{"formula": "Mg3Pt", "sg": "P63/mmc", "xc": "r2SCAN", "imaginary part of the interband dielectric function at 0.5 eV": 49, "imaginary part of the interband dielectric function at 0.75 eV": 33, "imaginary part of the interband dielectric function at 1 eV": 28, "imaginary part of the interband dielectric function at 1.25 eV": 16, "imaginary part of the interband dielectric function at 1.5 eV": 12, "imaginary part of the interband dielectric function at 2 eV": 12}
{"formula": "C12H8ClNO2S2", "sg": "P-1", "xc": "r2SCAN + SOC", "spin-orbit-induced spin splitting in the valence band [meV]": 0.00, "valence-band spin-splitting coefficient α [eV Å]": 0.00, "conduction-band spin splitting Δc [meV]": 0.00, "spin-splitting strength α in the conduction band [eV Å]": 0.00}